Compound & Space group & System & Theory & Remark & Result \\
\hline
Al$_{16}$P$_{10}$SiAs$_{5}$ & Cc & dopants on mutually distant sites & r2SCAN+D3(BJ)+SOC & doubtful: it includes the strain energy of another functional's geometry & pair interaction energy E$_{int}$ (negative values indicate attraction) -0.067 eV \\
MnIr$_{3}$Al$_{2}$ & P$\bar{3}$m1 & - & optB88-vdW & - & calculated band gap 0.0 eV \\